Calculated properties

TiMo2Se6 [P3m1], Te substituting for Se (site 6 of 6), 1 in 24 by PET-OMat-S (machine-learned potential) (remark: doubtful: it includes the strain energy of another functional's geometry) → substitution energy E_sub 0.56 eV
Ti2MoPd [#225], neutral palladium antisite on the titanium site, 32 atoms per supercell, pure elements as reference by PBEsol → E_f 1.24 eV
Na2SrThTe4 [P2/m], Sb substituting for Te (next to 3 Na, 1 Sr and 2 Th), 1 in 16 by HSE06 → theoretical max. energy gap near EF 0.860 eV, theoretical energy gap between occupied and unoccupied states 0.818 eV, total spin moment per cell 1 μB, largest local magnetic moment (spin contribution) 0.474 μB
Ca2ZnO3 [#36], (100)-oriented surface, 11.2-Å-thick slab by HSE06 → IP 4.17 eV